Computed values

We ran r2SCAN on V7Fe17Ga4Al4 (I4/mmm) (remark: the magnetic order is undecided) and found that its maximum magnetic moment on an individual atom is 2.51 μB, its magnitude of the spin polarization at the Fermi level is 7 % and its energy by which FM order is favored over the best competing order is -62 meV per magnetic atom. We ran r²SCANh on Cs$_2$LuGaO$_4$ (I-4, no. 82) and found that its net magnetic moment μ is 0.0 μB/atom. When a (001)-oriented ZnPdIn$_2$Te$_4$ surface (I-42m, no. 121) is calculated with r2SCAN, the surface energy γ is 0.3 J/m². We ran r2SCAN on CoSc$_6$AlO$_{12}$ (R-3, no. 148) and found that its net magnetic moment μ is 0.0 μB/atom. We ran PET-OMAD, anharmonic (SCPH), at 300 K, on a structure that the potential relaxed and DFT didn't on ordered CuMg$_{2.5}$Cd$_{1.5}$Cl$_9$ (P321, no. 150) (temperature: 300) and found that its volume at 300 K from SCPH with a machine-learned potential is 22.61 Å³ per atom. We ran r2SCAN on ZrSnO$_4$ (Pmmm, no. 47) and found that its mass density is 6.06 g/cm^3, its ΔE vs. competing phases is 40 meV per atom and its cohesive energy per atom is 6.15 eV atom⁻¹. When K2SrSnSeS3 (Cc) is calculated with r2SCAN, the net magnetic moment μ is 0.0 μB/atom. When ordered BeTe$_{0.6}$Se$_{0.4}$ (I-4m2, no. 119) is calculated with r2SCAN, the mean atomic volume is 20 Å³ per atom. When a (031)-oriented FeCoB surface (Fmmm, no. 69) is calculated with r2SCAN, the surface energy γ is 2.8 J/m². We ran r2SCAN on Ag$_2$BeGeTe$_4$ (I-4, no. 82) and found that its mass density is 5.84 g/cm^3, its ΔE vs. competing phases is -6 meV per atom and its cohesive energy per atom is 3.00 eV atom⁻¹. When ordered CsRb$_{1.5}$K$_{0.5}$TaO$_4$ (P1, no. 1) is calculated with PBE0, the static dielectric constant is 8. When AsTe2 (P21/c) (temperature: 900, bands: hse06, carriers: electrons, doping: 19) is calculated with AMSET without the carriers' screening of phonons (r²SCAN's bands fitted to HSE06's, with spin-orbit coupling), the electron mobility at 900 K (AMSET) is 11 cm²/Vs, the AMSET-calculated n-type mobility at 900 K along the axis with the second-highest mobility is 13 cm²/Vs, the ratio of POP to total scattering rate for electrons in the pristine crystal at T = 900 K is 86 %, the Fröhlich scattering rate for electrons in the pristine material at 900 K is 139.2 per ps, the AMSET-calculated mobility at 900 K for an electron concentration of 10¹⁹ cm⁻³ is 10 cm²/Vs and the n-type electrical conductivity from AMSET at a carrier density of 10¹⁹ cm⁻³ and T = 900 K is 16 S/cm. We ran r2SCAN on a (151)-oriented Ta$_2$Nb$_6$B surface (Cmcm, no. 63) and found that its electron work function is 4.3 eV. When a (10-10)-oriented CaCuZn$_4$ surface (P-6m2, no. 187) is calculated with PBEsol, the surface energy γ is 1.1 J/m². When Si$_{15}$As$_{11}$ (P2/m, no. 10) is calculated with HSE06, the theoretical E$_g$^dir is 1.62 eV. We ran r2SCAN on a (10-17)-oriented Na$_6$LaBi$_3$ surface (R-3m, no. 166) and found that its surface energy γ is 0.4 J/m².